Calculated properties

MnCu (P4/nmm) was studied in r2SCAN+rVV10, where its largest atom-resolved magnetic moment equals 3.73 Bohr magnetons, its magnetic polarization J equals 0.02 T, its absolute DOS spin polarization at EF equals 3 % and its energy of the lowest non-ferromagnetic order relative to the ferromagnetic state equals -153.2 meV per magnetic atom. Li3MnO4 (Pmn21) was studied in r2SCAN+U (remark: the magnetic order is undecided), where its largest atom-resolved magnetic moment equals 1.58 Bohr magnetons, its magnetic polarization J equals 0.28 T and its energy of the lowest non-ferromagnetic order relative to the ferromagnetic state equals 0.0 meV per magnetic atom.